DFT results

Calculations on GeSiP2O in Cc with MACE-MPA-0 (machine-learned potential) yield an average volume per atom of 20 Å^3/atom.

With DFT-PBEsol, we obtain for ordered W0.5Mo0.5O3 in P21 (uniaxially strained by +2.25% along [100]) (remark: doubtful: the cells may differ in a second way, such as a distortion that only some of them made, so their differences needn't come from the stated change) an effective mass of electrons of 0.42 m0.